With rev-vdW-DF2, we obtain for InAlSe3 (indium aluminum selenide) [Cmc21] a calculated band gap of 0.93 eV.